{"compound": "Sn2HgCaAs4", "space_group": "I-4, tetragonal", "method": "G₀W₀@r2SCAN (with r2SCAN's spin-orbit coupling added)", "computed least direct gap by G0W0 with spin-orbit coupling [eV]": 0.31, "computed excess of the least direct gap over the band gap by G0W0 with spin-orbit coupling [eV]": 0.00}
{"compound": "TlSeS", "space_group": "C2/c, monoclinic", "method": "G₀W₀@r2SCAN (with r2SCAN's spin-orbit coupling added)", "computed least direct gap by G0W0 with spin-orbit coupling [eV]": 1.53, "computed excess of the least direct gap over the band gap by G0W0 with spin-orbit coupling [eV]": 0.09}
{"compound": "Ga2Y4O9", "space_group": "P2_1/c, monoclinic", "method": "G₀W₀@r2SCAN (with r2SCAN's spin-orbit coupling added)", "computed least direct gap by G0W0 with spin-orbit coupling [eV]": 6.03, "computed excess of the least direct gap over the band gap by G0W0 with spin-orbit coupling [eV]": 0.00}
{"compound": "zinc aluminate spinel", "method": "G₀W₀@r2SCAN (with r2SCAN's spin-orbit coupling added)", "computed least direct gap by G0W0 with spin-orbit coupling [eV]": 7.22, "computed excess of the least direct gap over the band gap by G0W0 with spin-orbit coupling [eV]": 0.02}